First-principles data

crystal & symmetry & system & method & result \\
\hline
AuAlNCl & #160 & - & vdW-DF-cx & density of electronic states g(E) within roughly 0.2 eV on either side of the Fermi level 0.531 states/eV per atom; mean magnitude of the group velocity on the Fermi surface 2.225 10⁵ m/s \\
TiSiO4 & #3 & +3% [001] uniaxial strain, lateral dimensions fixed & PBEsol & energy difference ΔE with respect to the unstrained lattice 2.239 meV per atom; applied uniaxial stress (σ > 0 for tension) 1.591 GPa \\
Fe2PtNi & Cmmm & -3% biaxial strain in the (010) plane, other dimensions held & PBE & magnetization M 1.54 μB per atom \\
ordered Cd0.5Hg0.5Se0.5Te0.5 & #160 & - & PET-OMAD-S (machine-learned potential) & formation energy per atom -0.29 eV/atom \\